{"compound": "180-degree domain wall lying in (010) in ferroelectric Pca21 ZrO2", "system": "tetragonal pattern unchanged across the wall, polar layers lined up, nonpolar axes a and b strained by 0% and +3%, respectively", "method": "r2SCAN+rVV10", "avg. Zr bond length, mid-domain [Å]": 2.175, "l_av(Zr), domain wall [Å]": 2.253, "mean Zr bond length at the transition state for domain-wall motion [Å]": 2.193}